First-principles data

With transition-state theory on r²SCAN+rVV10, we obtain for the reaction MoO2Cl2 → MoOCl2* + O* on W(110), with half a layer of O in threefold hollows (2×1) (1.13 nm² cell, gas at 10 Pa) (remark: this method missed its lab check on sticking probabilities; a bond of the adsorbed molecule is much longer than in the gas; a higher saddle may lie on the way; a structure isn't fully relaxed; the path was followed in a higher electronic state; the product can fall back, so it assumes a further step that takes 1 s; with estimated vibrations) a log10 of the net rate per site in s⁻¹, ignoring competing reactions (150 °C) of 2.8, a log10 of the net rate per site in s⁻¹, ignoring competing reactions (250 °C) of 2.3, a log10 of the net rate per site in s⁻¹, ignoring competing reactions (350 °C) of 2.1 and a log10 of the net rate per site in s⁻¹, ignoring competing reactions (450 °C) of 1.9.

With transition-state theory on rev-vdW-DF2//r²SCAN+rVV10, we obtain for the reaction Si(nPr)(OMe)3 → C6H15O3Si* + H* (by C-H scission; Si(nPr)(OMe)3 = trimethoxy(propyl)silane) on bare C54 TiSi2(001) surface (A = 1.57 nm², P = 10 Pa) (remark: this method missed its lab check on sticking probabilities; a lower, reacted state exists; the slab has a lower form) a log10 of the reverse rate constant in s⁻¹ (250 °C) of 11.8 and a log10 of the reaction probability per collision (250 °C) of 0.0.